First-principles data

Calculations on Al8 Ca1 Cd1 O14 (No. 5) (+1.5% uniaxial strain along [010], other dimensions held) with PET-OMat-S (machine-learned potential) yield a strain energy of 1.853 meV per atom and a uniaxial tensile stress (negative in compression) of 3.109 GPa.

Calculations on Ga2O3 (gallium oxide) (No. 60) (-0.5% biaxial strain in the (010) plane) with GGA-PBEsol yield a strain energy of 0.604 meV per atom and an avg. in-plane stress (+ = tension) of -2.054 GPa.

Calculations on Ag1 Br1 Cl3 Ga1 (No. 1) (+1% uniaxial strain along [100]) with GGA-PBEsol yield a strain energy of 0.050 meV per atom and a uniaxial tensile stress (negative in compression) of 0.052 GPa.

With HSE, we obtain for Al1 Ni7 (No. 139) (+1.5% biaxial strain in the (100) plane) (remark: doubtful) a strain energy of 1.191 meV per atom and an avg. in-plane stress (+ = tension) of 3.127 GPa.

With PET-MAD-S 1.6 (machine-learned potential), we obtain for Bi1 Cu1 O1 Te1 (No. 129) (+1.5% uniaxial strain along [100]) a strain energy of 1.250 meV per atom and a uniaxial tensile stress (negative in compression) of 1.349 GPa.

Calculations on As1 Ca1 Cd1 Sb1 Sr1 (No. 36) (-2% uniaxial strain along [100]) with MS0 yield a strain energy of 3.066 meV per atom and a uniaxial tensile stress (negative in compression) of -1.620 GPa.

With GGA-PBEsol, we obtain for BiNbO4 (Cmc21) (+2.25% uniaxial strain along [010]) a strain energy of 2.028 meV per atom and a uniaxial tensile stress (negative in compression) of 2.019 GPa.

Calculations on BaMgZrSe4 (P4/nbm) (+0.8% biaxial strain in the (001) plane) with r²SCAN yield a strain energy of 0.662 meV per atom and an avg. in-plane stress (+ = tension) of 0.402 GPa.